Simulation summary

Within GGA-PBEsol, Si2GeO6 (#21) (+1.6% biaxial strain in the (001) plane, other dimensions held) is found to have an electron band mass of 0.53 m0.
purple gold (AuAl2) was studied in GGA-PBE, where its a-axis lattice constant equals 6.068 angstrom, its calculated density equals 7.459 g cm⁻³ and its average nearest-neighbor distance ⟨d_NN⟩ equals 2.628 angstrom. As measured, it has a = 6.012 Å (fluorite) and a density of 7.71 g/cm³ (fcc, X-ray density from lattice constant).